With r2SCAN+rVV10, we obtain for ML α-In2Se3 (relaxed from a polar start, fourfold metal below and sixfold above) (remark: not checked against measurements; another form is lower than the polar one) a shortest In-Se bond distance (In coordination number 4) of 2.51 angstrom, a longest In–Se bond length (4-fold coordinated In) of 2.64 angstrom, a shortest In-Se bond distance (In coordination number 6) of 2.67 angstrom and a longest In–Se bond length (6-fold coordinated In) of 2.87 angstrom.

With r2SCAN+rVV10, we obtain for a CuInP2S6-type monolayer of CuInP2Se6 (relaxed from a polar start, dipole pointing up) (remark: not checked against measurements; another form is lower than the polar one) a shortest In-Se bond distance (In coordination number 6) of 2.71 angstrom, a longest In–Se bond length (6-fold coordinated In) of 2.86 angstrom and a Cu-Se distance (Cu with 3 neighbors) of 2.34 Å.